According to r²SCAN, molybdenum impurity at the CSL Σ5 (310)[001] symmetric tilt boundary in fcc iridium (solute coverage of one atom per 0.94 nm²) (remark: this method missed its lab check) has an impurity segregation energy from substitutional solution in bulk iridium, energetically most favourable site (negative if bound) of -0.28 eV.